First-principles data

At the DFT-r2SCAN level, Ti2VS4 in C2/m shows a maximum sphere-projected spin moment of 1.99 Bohr magnetons. At the DFT-r2SCAN level, HfIrAuZn in I-4m2 shows an imaginary dielectric function ε2 (interband only) at 3 eV of 15 and an imaginary dielectric function ε2 (interband only) at 5 eV of 11. At the DFT-r2SCAN level, Sc3Pd3In2Sn in Amm2 shows a calculated band gap with SOC of 0.00 eV. At the DFT-r2SCAN level, Sr2Pd5Sb3 in Ibam shows a bulk resistivity times mean free path along the axis where the product is largest of 31.3 ×10⁻¹⁶ Ω m². At the DFT-r2SCAN level, SrCuVSe3 in P21/m shows a plasma frequency of 0.61 eV, an rms Fermi velocity ⟨v_F²⟩^(1/2) of 0.94 ×10⁵ m/s, a ρ0 × λ of 135 ×10⁻¹⁶ Ω m², a smallest principal plasma frequency of 0.42 eV, a maximum plasma frequency of 0.81 eV and a ρλ product along the best axis of 85.1 ×10⁻¹⁶ Ω m². At the DFT-r2SCAN level, Sr5VN5 in Pbcm shows a splitting of the top two valence bands of 0.00 eV. According to r²SCAN+rVV10, CsAs2S4 in P-1 has a formation energy per atom of -0.52 eV per atom. According to DFT-HSE06, MgNbMoO6 in P4_2nm has a magnitude of the largest Mo magnetic moment within atomic spheres of 0.52 Bohr magnetons. At the DFT-r2SCAN level, Nb2Fe3Rh in P6_3/mmc shows a net spin moment of 0.00 Bohr magnetons per atom. According to DFT-r2SCAN, GaAlSe2 in I4/mcm has an average atomic basin volume of gallium from Bader analysis of 21.7 Å3, an average atomic basin volume of aluminum from Bader analysis of 6.1 Å3 and an average atomic basin volume of selenium from Bader analysis of 33.8 Å3. At the r²SCAN+rVV10 level, Au4In2Bi3 in C2/m shows a Bi 6s electron count per atom (filled states) of 1.9, a barycentre of the filled part of the Bi 6s band referenced to the Fermi energy of -10.96 eV, a Bi 6p electron count per atom (filled states) of 3.1 and a barycentre of the filled part of the Bi 6p band referenced to the Fermi energy of -3.10 eV. According to r²SCAN+rVV10, Sr2CaN in Immm has an electronic density of states at the Fermi level N(EF) of 0.53 per eV per atom.